Calculated properties

Nb4CuIn in I422, No. 97 / AM05 / near-Fermi-level density of states (DOS, window half-width ≈ 0.4 eV) 0.925 states/eV per atom
NbRh3 in Pm-3m / PBEsol / near-Fermi-level density of states (DOS, window half-width ≈ 0.4 eV) 0.609 states/eV per atom
CrMo2Co6Zn3 in Cmmm, No. 65, keeping the CrMo2Ir6Zn3 lattice / vdW-DF / near-Fermi-level density of states (DOS, window half-width ≈ 0.4 eV) 1.171 states/eV per atom
Hf2SnPtSe8 in P2/m, No. 10, uniaxially strained by +2.4% along [100], zero transverse strain / r²SCAN+D3(BJ) / near-Fermi-level density of states (DOS, window half-width ≈ 0.4 eV) 0.217 states/eV per atom / strain energy 4.044 meV atom⁻¹ / uniaxial tensile stress (negative in compression) 2.212 GPa
Ba3MgZn2Cu6 in C2/m / PBEsol (remark: doubtful) / near-Fermi-level density of states (DOS, window half-width ≈ 0.4 eV) 0.515 states/eV per atom
La4SnPb3O4 in I4mm / LDA (remark: doubtful) / near-Fermi-level density of states (DOS, window half-width ≈ 0.4 eV) 0.302 states/eV per atom
Mg2Y2LuIn in P-3m1, No. 164 / LDA / near-Fermi-level density of states (DOS, window half-width ≈ 0.4 eV) 0.800 states/eV per atom / mixing energy relative to Mg2Y3In and Mg2Lu3In in the P-3m1 structure -4.674 meV atom⁻¹
GeP2 in Pa-3, No. 205, under an applied pressure of 16 GPa / LDA+SOC / near-Fermi-level density of states (DOS, window half-width ≈ 0.4 eV) 0.194 states/eV per atom
Ca2AlF8 in C2/m, No. 12, sheared by +1.5% between the [100] and [010] axes / r²SCAN+D3(BJ) / near-Fermi-level density of states (DOS, window half-width ≈ 0.4 eV) 1.045 states/eV per atom / strain energy 0.140 meV atom⁻¹ / shear stress σs 0.240 GPa
Mg2ScAg in P4/mmm, No. 123 / LDA / near-Fermi-level density of states (DOS, window half-width ≈ 0.4 eV) 0.744 states/eV per atom
Sc3HfZr2P6 in C2/m, No. 12 / r2SCAN / near-Fermi-level density of states (DOS, window half-width ≈ 0.4 eV) 0.348 states/eV per atom / max. Γ phonon freq. (computed cell) 360.0 1/cm / mixing energy relative to ScHfP2 and ScZrP2 in the R-3m structure -0.25 meV atom⁻¹
B5N3As2 in Amm2, No. 38 / BEEF-vdW / near-Fermi-level density of states (DOS, window half-width ≈ 0.4 eV) 0.131 states/eV per atom
Pb6GeSn5 in P3m1, No. 156 / PBEsol / near-Fermi-level density of states (DOS, window half-width ≈ 0.4 eV) 0.277 states/eV per atom
Sc2CoRu2Ir in C2/m, No. 12 / PBEsol+SOC / near-Fermi-level density of states (DOS, window half-width ≈ 0.4 eV) 1.021 states/eV per atom / largest atomic spin magnetic moment 0.717 μ_B / maximum absolute m_orb over all atomic sites 0.069 μ_B
Cr3WSi8 in C222, No. 21 / PBEsol / near-Fermi-level density of states (DOS, window half-width ≈ 0.4 eV) 0.291 states/eV per atom / shear modulus (VRH average) 139.4 GPa / polycrystalline Young's modulus (Hill) 343.7 GPa / max. Γ phonon freq. (computed cell) 484.5 1/cm / Voigt-Reuss-Hill Poisson ratio ν_VRH 0.233 / vL (polycrystal) 7.867 km/s
La2ZnHgHf2As6 in Pm / r2SCAN / near-Fermi-level density of states (DOS, window half-width ≈ 0.4 eV) 0.127 states/eV per atom / max. Γ phonon freq. (computed cell) 228.3 1/cm
Sc8Zr2ZnIn in I4/mmm / MS-PBEl / near-Fermi-level density of states (DOS, window half-width ≈ 0.4 eV) 1.255 states/eV per atom
Ca3MgCu2 in P4/mmm, No. 123 / PBEsol / near-Fermi-level density of states (DOS, window half-width ≈ 0.4 eV) 0.731 states/eV per atom / max. Γ phonon freq. (computed cell) 209.5 1/cm
Co2NiSi3P6 in C2, +1.2% biaxial strain in the (010) plane / PBEsol / near-Fermi-level density of states (DOS, window half-width ≈ 0.4 eV) 0.477 states/eV per atom / strain energy 1.937 meV atom⁻¹ / ⟨σ∥⟩ (tension positive) 1.668 GPa
TaSTe in F-43m, No. 216 / PBEsol / near-Fermi-level density of states (DOS, window half-width ≈ 0.4 eV) 0.684 states/eV per atom
LaGaAl3 in Fmm2, No. 42 / PBEsol / near-Fermi-level density of states (DOS, window half-width ≈ 0.4 eV) 0.468 states/eV per atom
HfZrAu2Al2 in Amm2, No. 38 / r2SCAN (remark: doubtful: the cells may differ in a second way, such as a distortion that only some of them made, so their differences needn't come from the stated change) / near-Fermi-level density of states (DOS, window half-width ≈ 0.4 eV) 0.305 states/eV per atom / max. Γ phonon freq. (computed cell) 364.4 1/cm
Zr4W4Al3Ga in Amm2, No. 38 / HSE06 / near-Fermi-level density of states (DOS, window half-width ≈ 0.4 eV) 0.374 states/eV per atom
InBi in F-43m / HSE06 / near-Fermi-level density of states (DOS, window half-width ≈ 0.4 eV) 0.064 states/eV per atom